Calculated properties

| compound | symmetry | theory | result | expt. |
|---|---|---|---|---|
| LiTi3Al4 | P4/mmm | r²SCAN | bulk resistivity at room temperature 21.6 uOhm cm | - |
| ThBe2Ge2 | P-3m1, No. 164 | r²SCAN | heat of formation -0.29 eV atom⁻¹ | - |
| Tb2CdTl3 | Cmmm, No. 65 | GGA-PBEsol | heat of formation -0.35 eV atom⁻¹ | - |
| PdH | F-43m | anisotropic Eliashberg theory in PBEsol | Tc obtained by solving the anisotropic Eliashberg equations 0.0 K | PdH (Fm-3m): superconducting temperature 9.1 K |